Computed values

Formula; Space group; System; Method; Remark; Result
MgO(100)-supported Mo_3 cluster (bare support); -; lowest-energy structure found, unreacted with the surface; r²SCAN+rVV10; this method missed its lab check; "E_b = [n E_adatom/slab − E_cluster/slab − (n − 1) E_slab]/n 1.66 eV; E_(N−1) + E_1 − E_N (adsorbed clusters and isolated adatom) 2.11 eV; energy per metal atom referenced to the bulk phase of the metal 3.69 eV; per-atom atomization energy of the supported cluster, to free atoms and the bare surface 2.30 eV"
BN; F-43m; interstitial F, charge -1, no free-carrier scattering, 1e20 defects/cm³; HSE06 (partly with r²SCAN force constants) + T-matrix and Boltzmann transport; "the same calculation in r2SCAN missed its lab check on dopants that give free carriers; the defect's scattering is probably a little low"; "k_L (T = 200 K) 715 W/mK; k_L (T = 400 K) 302 W/mK; k_L (T = 600 K) 244 W/mK"
Hf(OMe)4 adsorbed on bare Cu2O(111); -; adsorbed as the whole molecule, 0.81 per square nanometre; r²SCAN+rVV10; "not checked against measurements; counts from the monomer, though the vapour can be largely dimers"; E_slab+ads − E_slab − E_ads,free -3.43 eV
reaction Ir(MeCp)(cod)(g) + 28 H2O(g) → Ir(s) + 14 CO2(g) + 75/2 H2(g); -; cod: 1,5-cyclooctadiene; RPBE//rev-vdW-DF2; this method missed its lab check, putting depositions too far uphill; "reaction energy from total electronic energies 11.41 eV; Gibbs reaction energy at 200 °C, all gases at 1 bar each -6.94 eV; Gibbs reaction energy at 300 °C, all gases at 1 bar each -9.38 eV; Gibbs reaction energy at 400 °C, all gases at 1 bar each -11.92 eV"
gallium zinc oxide (amorphous, 1 Ga per 2 Zn); -; Zn atom (bonded to 4 O at 1.93 to 2.19 Å), quenched structure 2, no defects; r²SCAN with semicore states; "such values missed their lab check; a learned potential made the glass"; nuclear quadrupole coupling constant C_Q of ⁶⁷Zn 20.7 MHz
reactant complex of the gas-phase abstraction Ta((CH3)3CN)(N(CH3)2)3 + H → Ta(CH3C(CH2)(CH3)N)(N(CH3)2)3 + H2; -; calculated as a doublet; PW6B95-D3(BJ)//ωB97X-D3(BJ); not checked against measurements; H − H(separated reactants) at 298 K -34.6 kJ mol⁻¹
defect of charge +2 consisting of holes self-trapped as a peroxide in an amorphous oxide of indium, gallium and zinc in the atomic ratio 1:1:2; -; on atoms at most a few Å from an O site at the VB maximum, starting Zn–O bond distances 1.88/1.90/1.91 Å; HISS; "a learned potential made the glass; not checked against measurements, and a related check on crystals missed; one site in one model; includes a lasting rearrangement of the glass"; "(2+/0) CTL below the CBM 2.31 eV; (2+/0) CTL above the VBM 1.06 eV"
GaAs; -; vacancy–oxygen defect pair (V_Ga–O_As), charge 0, spin 1, about Cs symmetry, nucleus: As with 3 Ga at 2.44 to 2.47 Å, 3.61 Å from the atom with the most spin; DD-PBE0 on HSE06 geometries; the isotropic part lacks core polarization; "isotropic hyperfine coupling to arsenic-75 212 MHz; axial component T of the As-75 hyperfine tensor (A∥ = a_iso + 2T) 48.7 MHz"
N vacancy in the interfacial region of pseudomorphic Al0.5Ga0.5N on GaN(0001); -; 1.0 Å into Al0.5Ga0.5N from interface 1, the Ga-polarity (0001) surface of GaN adjoining Al0.5Ga0.5N, 1 Al + 3 Ga first neighbours; HSE06; "one site in one model; this method missed its lab check"; "Fermi level position above the GaN VBM where the stable charge state changes between +3 and +1 0.47 eV; (+3/+1) charge transition level below the CBM of GaN 2.74 eV; Fermi level position above the Al0.5Ga0.5N VBM where the stable charge state changes between +3 and +1 0.80 eV; (+3/+1) charge transition level below the CBM of Al0.5Ga0.5N 3.35 eV; Fermi level position above the GaN VBM where the stable charge state changes between +1 and 0 3.15 eV; (+1/0) charge transition level below the CBM of GaN 0.06 eV"
a shorted capacitor of tetragonal (P4mm) BaTiO3 (001) between MoO2-ended SrMoO3(001) electrodes; -; 17 cation planes thick, ending in BaO, cubic perovskite SrMoO3 strained to fit the film, abrupt single-domain model, planes counted from the interface that the polarization points away from; r²SCAN+rVV10; not checked against measurements; "g(E_F) for cation layer 7 0.00021 per eV per cation; g(E_F) for cation layer 8 0.026 per eV per cation; g(E_F) for cation layer 9 0.00073 per eV per cation; g(E_F) for cation layer 10 0.091 per eV per cation; g(E_F) for cation layer 11 0.0019 per eV per cation; g(E_F) for cation layer 12 0.21 per eV per cation"
monoclinic (P21/c) Hf0.5Zr0.5O2 with Sc on 18.8% of the cation sites and compensating vacancies on 4.69% of the O sites; -; stress-free, one quasi-random Hf13Zr13Sc6O61 cell; HSE06; not checked against measurements; calculated band gap (counting any defect levels) 5.14 eV
the gas-phase dissociative ionization e⁻ + BMe2(NMe2) → BMe(NMe2)⁺ + CH3 + 2 e⁻; -; -; B2GP-PLYP-D3(BJ)//ωB97X-D3(BJ); not checked against measurements; thermochemical threshold at 0 K 9.84 eV